With DD-r2SCAN, we obtain for phosphorus at the aluminum position (P_Al) in alpha-Al2O3 (spin magnetic moments of 1 and 0 μB in charge states +1 and 0, respectively) (remark: one charge is never the lowest (negative U); such values missed their lab check) a vertical luminescence energy for conduction-band electron capture, initial defect charge +1 of 2.62 eV, a vertical photoionisation energy for electron release from charge state 0 of 6.41 eV, a vertical emission energy for radiative capture of a hole by the defect in charge state 0 of 3.74 eV and a vertical absorption energy for exciting a valence band electron to the defect at charge +1 of 7.53 eV.
Calculations on a regular Ga-O bond near the interface of amorphous Al2O3 on amorphous InGaZnO4 (2.3 Å into the amorphous InGaZnO4 from interface 1, total charge 0, reaction: among the atoms of Ga-O + HF, a step that breaks Ga-O and O-H and forms O-H) with RPBE (remark: one path at one site in one model; a more direct path may be much lower; not checked against measurements) yield an ETS − E(site⁰) − E(HF, gas) of 0.94 eV.
With binary-encounter-Bethe (BEB) theory on Hartree-Fock orbitals with an ωB97M-V threshold, we obtain for gaseous SiCl(OH)3 (name: chlorotrihydroxysilane) (remark: not checked against measurements) a maximum total electron-impact ionization cross section of 10.3 Å² and an electron impact energy at maximum σ_ion of 87 eV.
Calculations on the initial uptake of tetrakis(dimethylamido)molybdenum with no inhibitor on bare Mo(110) versus amorphous Si3N4 with 4.3 NH2 and 4.3 NH per nm² (precursor partial pressure 10 Pa) with transition-state theory on optB88-vdW//r2SCAN+rVV10 (no better than guessing on published processes) (remark: r2SCAN+rVV10 missed its lab check on sticking probabilities; first steps on ideal surfaces, not a film's selectivity; one patch of a glass that a learned potential made; the reference surface relaxed to a lower form; the slab has a lower form; this approach missed its lab check on selectivity; uptake on Mo(110) may be too high) yield a log10 uptake rate on Mo(110) minus log10 uptake rate on Si3N4 at 150 °C of 3.6, a log10 uptake rate on Mo(110) minus log10 uptake rate on Si3N4 at 250 °C of 4.2 and a log10 uptake rate on Mo(110) minus log10 uptake rate on Si3N4 at 350 °C of 4.6.
With LAK on r2SCAN geometries, we obtain for a Ga atom (bonded to 4 O; 2.58 Å from the defect) at interstitial H (charge -1; as a hydroxyl; nearest metals Ga at 2.3 Å, Ga at 2.5 Å, Ga at 2.6 Å, Ga at 2.9 Å and Ga at 3.2 Å) in Ga2O3 in the amorphous state (remark: such values missed their lab check; a learned potential made the glass; metals trap two of the electrons, and in HSE06 such forms are almost never as stable as charge +1; includes a lasting rearrangement of the glass) a C_Q(⁷¹Ga) of 24.9 MHz.
Calculations on H diffusion along the coincidence interface of Ru(0001) with Ti-terminated TiN(111) (matched at 16:13 surface cells, rotated by 13.9°, TiN strained by 0.3% and 0.3%) with r2SCAN (remark: this method missed its lab check; an idealized interface) yield an energy of substitutional H relative to the lowest-energy H configuration there of 1.59 eV and an interstitial H energy relative to the most stable H site there of 0.00 eV.
Calculations on an N atom (bonded to 3 Si at 1.69 to 1.97 Å; 2.0 Å from the defect's centre; 0.6 Å into the amorphous Si3N4 from the interface) at a Si dangling bond (backed by three N) (charge -1; 2.5 Å into the amorphous Si3N4 from the interface) in a stack of SiO2 on Si3N4 (model 2) with PBEsol ΔSCF on HSE06 geometries (remark: atoms' shifts narrowly missed their lab check; one small model of the interface) yield a N 1s core-level shift with respect to the mean binding energy in the interior of a-Si3N4 without the defect of -1.11 eV, an initial-state contribution to the N 1s core-level shift relative to the mean line position inside defect-free amorphous Si3N4 of -1.05 eV and a N 1s CLS, screening part (ref. mean line inside defect-free a-Si3N4) of -0.06 eV.
With LDA on r2SCAN+rVV10 geometries, we obtain for a 180° domain wall on the (110) plane of Pca2_1 Hf0.5Zr0.5O2 (with the tetragonal pattern kept and the polar layers shifted by half a cell, cations ordered in planes that alternate along c) (remark: not checked against measurements) a domain wall formation energy per unit area of 410.7 mJ/m² and an Eb for whole-wall migration by one step, oxygen staying within its cation tetrahedron of 35.2 mJ/m².
With r2SCAN, we obtain for slip by [001] on (110) in RhAl [Pm-3m] (under 2% tensile biaxial strain in the plane) (remark: not checked against measurements) a γus (normal relaxation only) of 1548 mJ/m², a fractional slip displacement at the energy maximum, relaxed only along the plane normal of 0.5 and an ideal shear strength (atoms relaxed only normal to the slip plane) of 16.29 GPa.
With ωB97M-V//ωB97X-D3(BJ), we obtain for the gas-phase dissociative ionization e⁻ + GaBr3(SMe2) → GaBr3⁺ + Me2S + 2 e⁻ (remark: not checked against measurements) a thermodynamic threshold energy at 0 K of 11.48 eV.
Calculations on the reaction Mo(C6H6)2* → Mo(cyclo[CCHCHCHCHCH])(C6H6)* + H* on Mo(110) precovered with 1.7 C6H6 per nm² (1.75 nm² of surface per periodic cell) with harmonic transition-state theory on rev-vdW-DF2 (remark: this method missed its lab check on clean surfaces' barriers; may be too fast, as any rise to the separated fragments isn't counted) yield a 200 °C forward rate constant, log10(k/s⁻¹) of 6.9, a 300 °C forward rate constant, log10(k/s⁻¹) of 7.9 and a 400 °C forward rate constant, log10(k/s⁻¹) of 8.7.
Calculations on Ta vacancy in Ta2Si [I4/mcm] with r2SCAN (remark: this method missed its lab check on diffusion in compounds) yield a migration barrier in the basal plane of 3.07 eV, a sum of defect formation energy and basal-plane migration barrier, stoichiometric crystal at 300 °C of 5.81 eV, a migration energy along the c axis of 3.07 eV and a Q∥c (formation plus migration), stoichiometric crystal at 300 °C of 5.81 eV.